Calculated properties

Formula & Symmetry & Case & Functional & Result \\
\hline
HgGe$_{2}$SnSe$_{4}$ & #65 & constrained to the HgGe$_{2}$SnS$_{4}$ lattice & r²SCAN & density of states N(E) averaged over approximately E$_{F}$ ± 0.2 eV 0.251 states/eV per atom \\
CoSc$_{2}$O & #166 & ε = -3% along [0001], all other strain components zero & r²SCAN & density of states N(E) averaged over approximately E$_{F}$ ± 0.2 eV 0.650 states/eV per atom; ⟨v$_{F}$⟩ 3.255 10⁵ m/s; elastic strain energy 9.756 meV/atom; σ$_{uniaxial}$ (tensile > 0) -8.181 GPa \\
titanium diselenide (TiSe$_{2}$) & #186 & (0001) biaxial strain, ε = -0.8% & r2SCAN+D3(BJ) & density of states N(E) averaged over approximately E$_{F}$ ± 0.2 eV 0.267 states/eV per atom; elastic strain energy 1.623 meV/atom; mean biaxial stress (tension positive) -1.182 GPa \\
MnBi2AlO6 & R3 & - & r²SCAN & density of states N(E) averaged over approximately E$_{F}$ ± 0.2 eV 0.300 states/eV per atom; spin polarization P close to the Fermi level 100 %; largest on-site spin moment 3.529 μ_B \\